Calculated properties

LAK on r²SCAN geometries predicts that an H atom (neighbours In at 1.80 Å (which has 4 O); nearest O at 2.76 and 2.79 Å) at interstitial H (charge -1; as H on metal; nearest metals In at 1.8 Å, Ga at 3.0 Å, Ga at 3.0 Å, In at 3.0 Å and Zn at 3.1 Å) in InGaZnO4 in a low-density amorphous state at 4.75 g/cm³ (remark: such values missed their lab check, which had only other elements; a learned potential made the glass; usually not the lowest form at this charge) has a ²H quadrupole coupling constant C_Q of 0.049 MHz and an EFG asymmetry parameter η of 0.10.
LAK on r²SCAN geometries gives an H atom (neighbours In at 1.75 Å (which has 5 O); nearest O at 2.58 and 2.66 Å) at interstitial H (charge -1; as H on metal; nearest metals In at 1.8 Å, Ga at 2.6 Å, Zn at 2.7 Å, Zn at 2.7 Å and In at 2.7 Å) in amorphous oxide with a metal composition of In:Ga:Zn = 2:1:1 (remark: such values missed their lab check, which had only other elements; a learned potential made the glass; usually not the lowest form at this charge; includes a lasting rearrangement of the glass) a ²H quadrupole coupling constant C_Q of 0.057 MHz and an EFG asymmetry parameter η of 0.09.